Computed values

Crystal & Case & Theory & Remark & Result \\
\hline
clean (110) surface of molybdenum & reaction Ru(EtCp)2 → C14H17Ru* + H* (by C-H scission; Ru(EtCp)2 = bis(ethylcyclopentadienyl)ruthenium) at a full inhibitor layer of trimethoxy(propyl)silane (bound by Si(nPr)(OMe)3 → SiC5H13O2* + CH2O* + ½ H2; 2.0 per nm²), less one molecule per cell,, 1.54 nm² cell & rev-vdW-DF2//r²SCAN+rVV10 & not checked against measurements & saddle-point energy relative to the isolated reactants -1.47 eV; activation energy from the adsorbed state 0.03 eV; shift of the transition-state energy by the inhibitor, inhibited less uninhibited surface, each at its best site 1.23 eV; ΔE$_{rxn}$ (separated reactants → adsorbed products) -2.58 eV \\
clean (0001) surface of ruthenium & reaction Hf(MeCp)2Me(OMe) → C14H19HfO* + H* (by C-H scission; Hf(MeCp)2Me(OMe) = methoxo(methyl)bis(methylcyclopentadienyl)hafnium) at a full inhibitor layer of trimethoxy(propyl)silane (bound by Si(nPr)(OMe)3 → SiC6H15O3* + ½ H2; 1.9 per nm²), less one molecule per cell,, 1.57 nm² cell & r²SCAN+rVV10 & not checked against measurements; an unconfirmed saddle; other bonds change too & saddle-point energy relative to the isolated reactants -0.98 eV; activation energy from the adsorbed state 0.76 eV; shift of the transition-state energy by the inhibitor, inhibited less uninhibited surface, each at its best site 1.35 eV \\